Computed values

HSE predicts that TaNb2MoC4 [P1] (P1-ordered) (remark: doubtful: it includes the strain energy of another functional's geometry) has a formation enthalpy of -0.51 eV/atom.